First-principles data

rutile GeO2 (P42/mnm), (100) surface, 8.8 Å film by rigid-ion Morse (force field) => surface energy 2.10 J/m2
MgHfB$_{4}$ (Pmmm) by DFT (PBEsol) => formation energy -0.57 eV/atom
Cs$_{2}$NaCl$_{3}$ (P$\bar{3}$m1), neutral chlorine monovacancy ($\mathrm{V_{Cl}}$) (3-fold site), 24-atom supercell, elemental reference states by DFT (PBEsol) => formation energy 4.33 eV
Al$_{3}$P$_{2}$As (P1), neutral native aluminum interstitial ($\mathrm{Al_{i}}$), calculated in a cell of 24 atoms by HSE06+D3(BJ) (remark: doubtful) => net spin moment of the cell 0.000 μB, largest spin moment on one atom 0.000 μB
RuNiSi4 (P4/mmm) by DFT (PBE) (remark: without LO-TO splitting) => highest zone-center phonon frequency 382 cm-1
stannic oxide (P3$_{1}$21), (0001) surface plane, 8.5 Å slab by DFT (PBE) => mean distance to the nearest neighbour 1.973 Å, distance between the film's outermost nuclei 6.090 Å, shortest distance between two atoms 1.937 Å
Ga$_{3}$P$_{2}$As (I$\bar{4}$m2), (100) surface plane, 3.9 Å slab by SCAN => electron affinity 3.55 eV
CdHg3Te4 (P-43m), Li substituting for Cd, 1 in 4 by PET-OMAD-S (machine-learned potential) => substitution energy -0.48 eV
TaMoGe2Si2, (100)-oriented film, about 8 Å thick (on the ordered crystal's own axes), with Ti for the outermost Ge by DFT (PBEsol) => work function 3.47 eV
AuAgSn$_{2}$ (P$\bar{3}$m1), (10$\bar{1}$0) surface plane, 11.2 Å slab by DFT-LDA => density of states within about 0.2 eV of the Fermi level 0.495 states/eV per atom
BiSbTe$_{3}$ (P2$_{1}$/m), sheet, 2-layer stack by PBEsol+D3 => electron affinity 4.34 eV
In4P2AsSb (P1), Te substituting for Sb, 1 in 4 by RPBE (remark: doubtful: it includes the strain energy of another functional's geometry) => substitution energy -0.17 eV
LuAu2In (Fm-3m) by rSCAN => density of states within about 0.4 eV of the Fermi level 0.358 states/eV per atom
rock-salt magnesia, (110) surface plane, 14.9 Å slab by r²SCAN+D4 => electron affinity 2.11 eV; vs experiment: MgO (Fm-3m): electron affinity 1.2 eV
NbSiC2 (R3m), P substituting for C (next to 3 Nb and 1 Si), 1 in 14 by optB88-vdW (remark: doubtful: it includes the strain energy of another functional's geometry) => substitution energy 0.47 eV
K$_{2}$PtH$_{4}$ (I4/mmm) by AM05 => calculated widest gap near the Fermi level 2.700 eV, calculated gap between filled and empty levels 2.700 eV
Mg$_{3}$Al$_{4}$ (C2/m) by DFT-LDA => density of states within about 0.4 eV of the Fermi level 0.392 states/eV per atom
V2MnFe (P4/mmm), (110) surface, 6.0 Å film by DFT (PBEsol) (remark: doubtful) => net magnetic moment 0.19 μB/atom
hexagonal lanthanum(III) chloride, (0001) surface plane, 4.3 Å slab by r²SCAN+D4 => electron affinity 3.23 eV
zeta-Nb$_{4}$C$_{3}$, silicon on the carbon site ($\mathrm{Si_{C}}$) (site 2 of 2), substituted fraction x = 1/12 by DFT (PBEsol) => density of states within about 0.4 eV of the Fermi level 0.377 states/eV per atom
A-type Lu2O3 (P-3m1), (10-11) surface, 8.1 Å film by HSEsol => ionization energy 6.65 eV
columbite titania, neutral titanium monovacancy ($\mathrm{V_{Ti}}$), calculated in a cell of 24 atoms by DFT (PBEsol) => net spin moment of the cell 4.001 μB, largest spin moment on one atom 0.539 μB
TiNbO$_{4}$ (I$\bar{4}$m2), (100) surface plane, 7.9 Å slab by WC (remark: doubtful) => density of states within about 0.2 eV of the Fermi level 0.278 states/eV per atom
BaSiN$_{2}$ (P2$_{1}$/c), carbon on the nitrogen site ($\mathrm{C_{N}}$) (4-fold site), substituted fraction x = 1/16 by RPBE (remark: doubtful: it includes the strain energy of another functional's geometry) => substitution energy 3.44 eV